Computed values

Calculations on Mg5Pt4Cu (P4/mmm) with r²SCAN (remark: metallic, and in good metals electrons carry most of the heat) yield a B/G ratio of 2.09, a P-wave velocity V_P of 4.34 km/s, a sound velocity v_T (shear mode) of 2.35 km/s, a v_m of 2.62 km/s, a T_D of 314 K and a κ_L,min of 0.81 W/(m·K). Calculations on TlCaCrCl6 (P-31c) with r2SCAN+U+rVV10 yield a normalized first moment of the occupied Cl 3p projected density of states about the VBM of -2.19 eV. Calculations on C16H15N3O2S (P-1) with r2SCAN+rVV10 shifted to the HSE06 gap yield a RI at 589 nm (vibration direction 36° from b) of 1.61, a RI at 589 nm (vibration direction 35° from a) of 1.92 and a refractive index (589 nm, 50° from c) of 2.64. With r2SCAN shifted to the HSE06 gap, we obtain for K2AgAuH6 (I4/mmm) a calculated absorption onset relative to the band gap of 0.05 eV, a direct absorption edge (α = 10 μm⁻¹) of 2.44 eV, a direct contribution to the absorption coefficient at 589 nm of 0.00 per μm and an ideal PCE at 0.5 μm absorber thickness (direct transitions only) of 15.7 %.